Calculated properties

Task: estimate the DFT (PBEsol) result for B5N3P2 (Imm2).
Answer: heat of formation -0.61 eV atom⁻¹

Task: estimate the r2SCAN+D3(BJ) result for MgHfGa6 (P4/mmm).
Answer: heat of formation -0.22 eV atom⁻¹

Task: estimate the DFT (PBEsol) result for CdNbIr2 (P4/mmm).
Answer: heat of formation -0.24 eV atom⁻¹

Task: estimate the DFT-LDA result for Ru6ZnSi (P4/mmm).
Answer: heat of formation 0.03 eV atom⁻¹

Task: estimate the r2SCAN+D3(BJ)-ATM result for TaNbCu3Al3 (P4mm).
Answer: heat of formation -0.06 eV atom⁻¹

Task: estimate the WC result for CsCl-type VRu.
Answer: heat of formation -0.22 eV atom⁻¹

Q: What does BEEF-vdW give for Ti3Cr2 (R-3m)?
A: The heat of formation is 0.01 eV atom⁻¹.

Q: What does r2SCAN meta-GGA give for TaNS (C2/m)?
A: The heat of formation is -0.99 eV atom⁻¹.

Task: estimate the PET-OMAD-S (machine-learned potential) result for ZnInAl3 (Cm) (remark: doubtful).
Answer: heat of formation 0.10 eV atom⁻¹

Task: estimate the DFT (PBEsol) result for LaIr3Ge2 (P6/mmm).
Answer: heat of formation -0.66 eV atom⁻¹

Q: What does r2SCAN+rVV10 give for CdMg2Zn2S2Te3 (Cm)?
A: The heat of formation is -0.87 eV atom⁻¹.

Task: estimate the MACE-MPA-0 (machine-learned potential) result for TaCo2In (Fm-3m).
Answer: heat of formation -0.10 eV atom⁻¹

Task: estimate the r2SCAN+D3(BJ) result for MgCdZn2S4 (I-4).
Answer: heat of formation -1.15 eV atom⁻¹

Task: estimate the SevenNet-0 (machine-learned potential) result for MnV2S4 (P-1) (remark: not the ground state).
Answer: heat of formation -0.88 eV atom⁻¹

Task: estimate the optB88-vdW result for Ca4GeSe5 (I4).
Answer: heat of formation -1.79 eV atom⁻¹

In the lab, TiNi3 (DO24, P63/mmc) shows a formation enthalpy of -140 kJ/mol.
Task: estimate the GAM result for L12 TiNi3.
Answer: heat of formation -0.37 eV atom⁻¹

Q: What does r2SCAN+rVV10 give for CoNiGeSi (Pmc2_1)?
A: The heat of formation is -0.31 eV atom⁻¹.

Task: estimate the TPSS result for RuNi3Si8 (Pm-3m) (remark: doubtful: it includes the strain energy of another functional's geometry).
Answer: heat of formation -0.36 eV atom⁻¹

Task: estimate the MS2 result for Cs2Te5 (C2/m) (remark: doubtful: it includes the strain energy of another functional's geometry).
Answer: heat of formation -0.62 eV atom⁻¹

Task: estimate the N12 result for Sr2MnHgO2Se2 (Cm).
Answer: heat of formation -1.42 eV atom⁻¹

Task: estimate the rVV10 result for BaSrTeBr2 (P2/m).
Answer: heat of formation -2.16 eV atom⁻¹

Task: estimate the DFT (PBEsol) result for TaFeNiAl (F-43m).
Answer: heat of formation -0.39 eV atom⁻¹

Task: estimate the HSE06 hybrid DFT result for NiAl4Si (P4/mmm).
Answer: heat of formation -0.26 eV atom⁻¹

Task: estimate the DFT (PBEsol) result for Ti4CrC4 (I4/m).
Answer: heat of formation -0.74 eV atom⁻¹